Calculated properties

We ran DFT (r2SCAN) on Rb₂LiNd(BO₃)₂ [Pbcm, orthorhombic] and found that its electron effective mass m_e* along the c direction is 0.46 m₀, its effective electron mass in the a direction is 0.55 m₀ and its electron effective mass along [010] is 0.55 m₀.
We ran r2SCAN shifted to the HSE06 gap + SOC on Ag₃Bi₃ZrSe₈ [R3̄m, rhombohedral] and found that its ordinary refractive index at 589 nm is 4.74 and its refractive index n in the crystallographic c direction at λ = 589 nm is 4.98.
When La₂RhGa₃ [Fmmm, orthorhombic] is calculated with DFT (r2SCAN), the absorption cross section per unit volume of a small sphere in water from 400 to 700 nm is 21 μm²/μm³ and the absorption cross section per unit volume of a small sphere in water from 700 to 1350 nm is 6.6 μm²/μm³.
We ran DFT (r2SCAN) on CuV2Te4 [Pm] and found that its formation energy per atom is -0.43 eV per atom.
When MgRh₃Al₂ [P4/mmm, tetragonal] is calculated with DFT (r2SCAN), the ħω_p is 5.19 eV, the v_F,rms is 8.16 ×10⁵ m/s, the electrical resistivity times electron MFP is 16.3 ×10⁻¹⁶ Ω m², the min. plasma freq. is 4.62 eV, the maximum plasma frequency is 5.46 eV and the figure of merit ρλ along the optimal transport axis is 14.7 ×10⁻¹⁶ Ω m².
We ran DFT (r2SCAN) on Ba₈AuIn₂ [C2/m, monoclinic] and found that its 46 component of the elastic stiffness tensor in Voigt notation is 1.9 GPa.
We ran DFT (r2SCAN) on NdNiGa2 [Cmmm] and found that its ε_2^inter(3 eV) is 9.0 and its ε_2^inter(5 eV) is 9.7.
When YSnTe₃ [C2/m, monoclinic] is calculated with r2SCAN+rVV10, the average Bader charge of Y is 1.84 e, the average Bader charge of Sn is 0.66 e and the average Bader charge of Te is -0.83 e.